DFT results

Q: What does DFT-LDA give for PbLi₂PH in Cmcm, no. 63?
A: The density of states within about 0.4 eV of the Fermi energy is 0.136 states/eV per atom.

Q: What does r²SCAN give for CdMgSe₂ in C2/m, no. 12?
A: The mean separation ⟨d⟩ between selenium and its 6 closest neighbors is 2.795 angstrom.

Task: estimate the MVS result for Hf₂CTe in R3m, no. 160.
Answer: density of states within about 0.4 eV of the Fermi energy 0.164 states/eV per atom

Task: estimate the rev-vdW-DF2 result for a two-dimensional (2D) nanosheet of Bi₂Pb₂S₅ (two layers, turned 180°, S over S).
Answer: IP 6.36 eV

Task: estimate the BEEF-vdW result for CrGeO2 in R-3m (remark: doubtful: it includes the strain energy of another functional's geometry).
Answer: E_form -1.48 eV/atom

Q: What does PET-OMat-S (machine-learned potential) give for Al₂Pt₃Co in Cm, no. 8?
A: The elastic Debye temperature θD is 298.3 K.

Q: What does SevenNet-0 (machine-learned potential) give for LiCoIrSi in R-3m (2 + 2 superlattice)?
A: The bulk modulus is 182 GPa.

Q: What does HSE06+D3 give for Y2H2ClI3 in P3m1?
A: The electron band mass is 0.89 m_0.

Task: estimate the HSE result for K6OSeS in P3m1 (1 + 1 superlattice).
Answer: strong-absorption onset (α = 10 μm⁻¹) 3.900 eV, 589 nm reflectivity 9.577 %, index of refraction at 589 nm 1.896, optical constant k at λ = 589 nm 0.000, index of refraction at 193 nm 2.328 and optical constant k at λ = 193 nm 1.395

Q: What does GGA-PBEsol give for CsRbCaMgSb2 in Pm (2 + 2 superlattice)?
A: The electron band mass is 0.17 m_0.

Task: estimate the r²SCAN result for Al₃RuNi in Cmme, no. 67 (2 + 2 superlattice).
Answer: E_form -0.65 eV/atom

Q: What does PET-OMat-S (machine-learned potential) give for Mo₃Cr₃Si₂ in R32, no. 155 (1 + 1 superlattice)?
A: The E_form is -0.27 eV/atom.

Q: What does DFT-LDA give for V₅Nb₅Ta₂ in P2/m, no. 10 (1 + 1 superlattice)?
A: The density of states within about 0.4 eV of the Fermi energy is 1.517 states/eV per atom.

Q: What does PET-OMAD-S (machine-learned potential) give for InZr₃ in Pm3̄n, no. 223?
A: The bulk modulus is 94 GPa.

Q: What does GGA-PBEsol give for Na2Sr2ZnHgBi2 in P-4m2 (3 + 3 superlattice) (remark: doubtful: the gap is so narrow that the bands may be inverted)?
A: The electron band mass is 0.19 m_0.

Task: estimate the r²SCAN result for ZrCeSr₂N₄ in P2/c, no. 13 (2 + 2 superlattice).
Answer: E_form -1.52 eV/atom